Simulation summary

r2SCAN gives a hydroxyl's H at interstitial H (charge +1) in non-crystalline In–Ga–Zn oxide with [In]:[Ga]:[Zn] = 1:3:6 (remark: such values missed their lab check, which had only other elements; a learned potential made the glass; some sites aren't minima in HSE06; some sites include a lasting rearrangement of the glass) a size of the quadrupole coupling C_Q of ²H (mean over 31 sites) of 0.227 MHz, a size of the quadrupole coupling C_Q of ²H (lowest of 31 sites) of 0.138 MHz, a size of the quadrupole coupling C_Q of ²H (highest of 31 sites) of 0.306 MHz, a scatter (1σ) of the size of the quadrupole coupling C_Q of ²H (over 31 sites) of 0.051 MHz, a size of the quadrupole coupling C_Q of ²H (mean over the 7 sites where its O is bonded to 1 Ga and 1 Zn) of 0.231 MHz and a size of the quadrupole coupling C_Q of ²H (mean over the 3 sites where its O is bonded to 1 Ga and 2 Zn) of 0.250 MHz.
HSE06 on r2SCAN geometries predicts that a hydroxyl's H at interstitial H (charge +1) in non-crystalline In–Ga–Zn oxide with [In]:[Ga]:[Zn] = 1:3:2 (remark: such values missed their lab check, which had only other elements; a learned potential made the glass; some sites include a lasting rearrangement of the glass) has a size of the quadrupole coupling C_Q of ²H (mean over the 3 sites where its O is bonded to 1 Ga and 2 Zn) of 0.200 MHz, a size of the quadrupole coupling C_Q of ²H (mean over the 6 sites where its O is bonded to 1 In and 1 Ga) of 0.243 MHz, a size of the quadrupole coupling C_Q of ²H (mean over the 4 sites where its O is bonded to 1 In, 1 Ga and 1 Zn) of 0.261 MHz, a size of the quadrupole coupling C_Q of ²H (mean over the 3 sites where its O is bonded to 1 In and 1 Zn) of 0.247 MHz and a size of the quadrupole coupling C_Q of ²H (mean over the 5 sites where its O is bonded to 1 In and 2 Zn) of 0.257 MHz.
LAK on r2SCAN geometries predicts that a hydroxyl's H at interstitial H (charge +1) in amorphous InGaZnO4 with a low mass density of 5.24 g cm⁻³ (remark: such values missed their lab check, which had only other elements; a learned potential made the glass; some sites aren't minima in HSE06; some sites include a lasting rearrangement of the glass) has a size of the quadrupole coupling C_Q of ²H (mean over 36 sites) of 0.265 MHz, a size of the quadrupole coupling C_Q of ²H (lowest of 36 sites) of 0.181 MHz, a size of the quadrupole coupling C_Q of ²H (highest of 36 sites) of 0.304 MHz and a scatter (1σ) of the size of the quadrupole coupling C_Q of ²H (over 36 sites) of 0.033 MHz.
LAK on r2SCAN geometries gives an H on metal at an O vacancy holding two H (charge 0) in a-In2O3 (remark: such values missed their lab check, which had only other elements; a learned potential made the glass; some sites aren't minima in HSE06; some sites include a lasting rearrangement of the glass) a size of the quadrupole coupling C_Q of ²H (mean over 14 sites) of 0.052 MHz, a size of the quadrupole coupling C_Q of ²H (lowest of 14 sites) of 0.021 MHz, a size of the quadrupole coupling C_Q of ²H (highest of 14 sites) of 0.071 MHz, a scatter (1σ) of the size of the quadrupole coupling C_Q of ²H (over 14 sites) of 0.012 MHz, a size of the quadrupole coupling C_Q of ²H (mean over the 8 sites where it's bonded to 2 In) of 0.057 MHz and a size of the quadrupole coupling C_Q of ²H (mean over the 4 sites where it's bonded to 3 In) of 0.041 MHz.
LAK on r2SCAN geometries predicts that an H on metal at an O vacancy holding two H (charge +2) in non-crystalline In–Ga–Zn oxide with [In]:[Ga]:[Zn] = 1:1:4 (remark: such values missed their lab check, which had only other elements; a learned potential made the glass; some sites aren't minima in HSE06) has a size of the quadrupole coupling C_Q of ²H (mean over 6 sites) of 0.051 MHz, a size of the quadrupole coupling C_Q of ²H (lowest of 6 sites) of 0.041 MHz, a size of the quadrupole coupling C_Q of ²H (highest of 6 sites) of 0.065 MHz and a scatter (1σ) of the size of the quadrupole coupling C_Q of ²H (over 6 sites) of 0.010 MHz.
r2SCAN predicts that a hydroxyl's H at interstitial H (charge -1; with two electrons trapped on metals) in amorphous In-Ga oxide (In:Ga = 2:1) (remark: such values missed their lab check, which had only other elements; a learned potential made the glass; most sites may ionize in a larger cell; some sites aren't minima in HSE06; some sites include a lasting rearrangement of the glass; most sites are probably less stable than at charge +1) has a size of the quadrupole coupling C_Q of ²H (mean over 33 sites) of 0.241 MHz, a size of the quadrupole coupling C_Q of ²H (lowest of 33 sites) of 0.156 MHz, a size of the quadrupole coupling C_Q of ²H (highest of 33 sites) of 0.296 MHz, a scatter (1σ) of the size of the quadrupole coupling C_Q of ²H (over 33 sites) of 0.041 MHz, a size of the quadrupole coupling C_Q of ²H (mean over the 5 sites where its O is bonded to 2 In) of 0.271 MHz and a size of the quadrupole coupling C_Q of ²H (mean over the 10 sites where its O is bonded to 2 In and 1 Ga) of 0.232 MHz.
r2SCAN predicts that a hydroxyl's H at interstitial H (charge -1; with two electrons trapped on metals) in amorphous In-Zn-O with In:Zn = 1:3 (remark: such values missed their lab check, which had only other elements; a learned potential made the glass; most sites may ionize in a larger cell; most sites include a lasting rearrangement of the glass; most sites are probably less stable than at charge +1) has a size of the quadrupole coupling C_Q of ²H (mean over the 7 sites where its O is bonded to 3 Zn) of 0.235 MHz.
HSE06 on r2SCAN geometries predicts that an H on metal at an O vacancy holding two H (charge 0) in non-crystalline In–Ga–Zn oxide with [In]:[Ga]:[Zn] = 3:1:2 (remark: such values missed their lab check, which had only other elements; a learned potential made the glass; some sites include a lasting rearrangement of the glass) has a size of the quadrupole coupling C_Q of ²H (mean over 16 sites) of 0.059 MHz, a size of the quadrupole coupling C_Q of ²H (lowest of 16 sites) of 0.025 MHz, a size of the quadrupole coupling C_Q of ²H (highest of 16 sites) of 0.091 MHz, a scatter (1σ) of the size of the quadrupole coupling C_Q of ²H (over 16 sites) of 0.017 MHz, a size of the quadrupole coupling C_Q of ²H (mean over the 6 sites where it's bonded to 2 In) of 0.056 MHz and a size of the quadrupole coupling C_Q of ²H (mean over the 3 sites where it's bonded to 1 In and 1 Zn) of 0.070 MHz.
r2SCAN gives a hydroxyl's H at interstitial H (charge -1; with two electrons trapped on metals) in amorphous In-Ga-O with In:Ga = 1:2 (remark: such values missed their lab check, which had only other elements; a learned potential made the glass; some sites may ionize in a larger cell; some sites aren't minima in HSE06; most sites include a lasting rearrangement of the glass; most sites are probably less stable than at charge +1) a size of the quadrupole coupling C_Q of ²H (mean over 33 sites) of 0.234 MHz, a size of the quadrupole coupling C_Q of ²H (lowest of 33 sites) of 0.060 MHz, a size of the quadrupole coupling C_Q of ²H (highest of 33 sites) of 0.293 MHz, a scatter (1σ) of the size of the quadrupole coupling C_Q of ²H (over 33 sites) of 0.047 MHz, a size of the quadrupole coupling C_Q of ²H (mean over the 6 sites where its O is bonded to 2 Ga) of 0.207 MHz and a size of the quadrupole coupling C_Q of ²H (mean over the 4 sites where its O is bonded to 2 In) of 0.249 MHz.
LAK on r2SCAN geometries gives an H on metal at an O vacancy holding two H (charge 0) in non-crystalline In–Ga–Zn oxide with [In]:[Ga]:[Zn] = 5:1:3 (remark: such values missed their lab check, which had only other elements; a learned potential made the glass; some sites include a lasting rearrangement of the glass) a size of the quadrupole coupling C_Q of ²H (mean over 12 sites) of 0.058 MHz, a size of the quadrupole coupling C_Q of ²H (lowest of 12 sites) of 0.035 MHz, a size of the quadrupole coupling C_Q of ²H (highest of 12 sites) of 0.078 MHz and a scatter (1σ) of the size of the quadrupole coupling C_Q of ²H (over 12 sites) of 0.013 MHz.
HSE06 on r2SCAN geometries gives a hydroxyl's H at interstitial H (charge -1; with two electrons trapped on metals) in amorphous In-Zn-O with In:Zn = 5:1 (remark: such values missed their lab check, which had only other elements; a learned potential made the glass; most sites may ionize in a larger cell; some sites aren't minima in HSE06; most sites include a lasting rearrangement of the glass; most sites are probably less stable than at charge +1) a size of the quadrupole coupling C_Q of ²H (mean over the 4 sites where its O is bonded to 1 In and 1 Zn) of 0.232 MHz.